Calculated properties

When W₂AuAl₅ (P4/mmm) is calculated with PET-OMAD-S (machine-learned potential), the lowest optical phonon at the zone centre (negative if imaginary) is 13.14 cm⁻¹.

We ran SevenNet-l3i5 (machine-learned potential) on Au₆HgSn (R3̄m) and found that its formation energy is 0.01 eV per atom.